| Compound | Space group | Case | Theory | Remark | Result |
|---|---|---|---|---|---|
| θ-Al$_{2}$O$_{3}$ | - | aluminum vacancy (V$_\text{Al}$), lowest-energy configuration for each charge state | hybrid DFT (HSE06) | the supercell may bias an open shell's anisotropy; not checked against measurements | lowest diagonal component of the elastic dipole tensor in its principal axes, for charge state -2 and a Fermi level at the valence band edge (positive if it swells the crystal) -18.6 eV; middle eigenvalue of the elastic dipole tensor, charge state -2, E$_{F}$ at the valence band maximum (positive for lattice expansion) 2.3 eV; maximum eigenvalue of the elastic dipole tensor P$_{ij}$ for q = -2 and E$_{F}$ = E$_{VBM}$ (positive = expansive) 10.7 eV |
| rutile SnO$_{2}$ | - | zinc on the tin site (Zn$_\text{Sn}$), lowest-energy configuration for each charge state | DD-r²SCAN | not checked against measurements | lowest diagonal component of the elastic dipole tensor in its principal axes, for charge state -2 and a Fermi level at the valence band edge (positive if it swells the crystal) 2.0 eV; middle eigenvalue of the elastic dipole tensor, charge state -2, E$_{F}$ at the valence band maximum (positive for lattice expansion) 2.2 eV; maximum eigenvalue of the elastic dipole tensor P$_{ij}$ for q = -2 and E$_{F}$ = E$_{VBM}$ (positive = expansive) 5.8 eV |
| m-HfO$_{2}$ | - | gold on the hafnium site (Au$_\text{Hf}$), lowest-energy configuration for each charge state | DD-r²SCAN | the supercell may bias an open shell's anisotropy; not checked against measurements | lowest diagonal component of the elastic dipole tensor in its principal axes, for charge state +2 and a Fermi level at the valence band edge (positive if it swells the crystal) -9.2 eV; middle eigenvalue of the elastic dipole tensor, charge state +2, E$_{F}$ at the valence band maximum (positive for lattice expansion) 4.3 eV; maximum eigenvalue of the elastic dipole tensor P$_{ij}$ for q = +2 and E$_{F}$ = E$_{VBM}$ (positive = expansive) 5.4 eV |
| B20 CoSi | - | vanadium on the cobalt site | DFT (r2SCAN) | not checked against measurements | lowest eigenvalue of the elastic dipole tensor (positive for lattice expansion) 10.3 eV; intermediate eigenvalue of the elastic dipole tensor (positive for lattice expansion) 10.3 eV; largest principal value of the elastic dipole tensor (positive for lattice expansion) 14.2 eV |
| diamond (C) | - | aluminum–hydrogen complex (Al$_\text{C}$–H$_\text{i}$), lowest-energy configuration for each charge state | hybrid DFT (HSE06) | the pair may not be bound | lowest diagonal component of the elastic dipole tensor in its principal axes, for charge state -2 and a Fermi level at the valence band edge (positive if it swells the crystal) 30.8 eV; middle eigenvalue of the elastic dipole tensor, charge state -2, E$_{F}$ at the valence band maximum (positive for lattice expansion) 35.3 eV; maximum eigenvalue of the elastic dipole tensor P$_{ij}$ for q = -2 and E$_{F}$ = E$_{VBM}$ (positive = expansive) 71.5 eV |
| w-AlN | - | vacancy–hydrogen complex (V$_\text{N}$–H$_\text{i}$), lowest-energy configuration for each charge state | hybrid DFT (HSE06) | not checked against measurements | lowest diagonal component of the elastic dipole tensor in its principal axes, for charge state -2 and a Fermi level at the valence band edge (positive if it swells the crystal) -2.4 eV; middle eigenvalue of the elastic dipole tensor, charge state -2, E$_{F}$ at the valence band maximum (positive for lattice expansion) 8.8 eV; maximum eigenvalue of the elastic dipole tensor P$_{ij}$ for q = -2 and E$_{F}$ = E$_{VBM}$ (positive = expansive) 12.5 eV |
| zinc-blende GaP | F-43m | Li on Ga's site, in its lowest form at each charge | hybrid DFT (HSE06) | not checked against measurements | lowest diagonal component of the elastic dipole tensor in its principal axes, for charge state -1 and a Fermi level at the valence band edge (positive if it swells the crystal) -3.1 eV; middle eigenvalue of the elastic dipole tensor, charge state -1, E$_{F}$ at the valence band maximum (positive for lattice expansion) 2.6 eV; maximum eigenvalue of the elastic dipole tensor P$_{ij}$ for q = -1 and E$_{F}$ = E$_{VBM}$ (positive = expansive) 2.6 eV |
| B31 NiSi | - | carbon on the silicon site (C$_\text{Si}$) | DFT (r2SCAN) | not checked against measurements | lowest eigenvalue of the elastic dipole tensor (positive for lattice expansion) -8.8 eV; intermediate eigenvalue of the elastic dipole tensor (positive for lattice expansion) -8.2 eV; largest principal value of the elastic dipole tensor (positive for lattice expansion) -1.9 eV |